Simulation summary

formula & case & method & remark & result \\
\hline
cyclopentadienyl (Cp) adlayer on Pt(111) & 1.69 nm² of surface per periodic cell & rev-vdW-DF2 & lies above a mixture of thinner and denser layers in rev-vdW-DF2 & WF at 3.5 per nm² 3.59 eV; layer-averaged Bader charge of the adsorbates at a surface density of 3.5 nm⁻² -0.11 e \\
one Mn atom on free-standing graphene with a six-atom hole (one ring) whose 6 rim atoms are replaced by N & where it lands, in a periodic sheet of 66 atoms & r²SCAN+rVV10 & - & φ on the metal-atom side 3.95 eV \\